Si5H8Cl4 (space group I-4) | r2SCAN+rVV10 | CBM effective mass 0.60 mₑ
Br6 Co1 Mn1 Rb2 (space group P-1) | r2SCAN+U+rVV10 | CBM effective mass 1.60 mₑ
Ca2 Sb2 Zn1 (space group P21/c) | r2SCAN+rVV10 | CBM effective mass 0.54 mₑ
K3 Na1 O8 Ru2 (space group C2/c) | r2SCAN | CBM effective mass 37.00 mₑ
CsK5O2I2 (space group Cmmm) | r2SCAN+rVV10 | CBM effective mass 0.37 mₑ
C9H6AuClN3PS3 (space group P-1) | r2SCAN+rVV10 | CBM effective mass 8.70 mₑ
tin(II) chloride phosphate (Sn2(PO4)Cl) (space group Ama2) | r2SCAN | CBM effective mass 0.62 mₑ
Ba4PdTi2O10 (space group Cmce) | r2SCAN | CBM effective mass 2.80 mₑ
Lu1 Na1 Te2 (space group P-3m1) | r2SCAN+rVV10 | CBM effective mass 0.60 mₑ
S1 Si1 Te1 (space group P21/c) | r2SCAN+rVV10 | CBM effective mass 0.70 mₑ
O4 Y2 Zn1 (space group Fd-3m) | r2SCAN | CBM effective mass 0.38 mₑ
Fr1 In5 S8 (space group C2/m) | r2SCAN | CBM effective mass 0.21 mₑ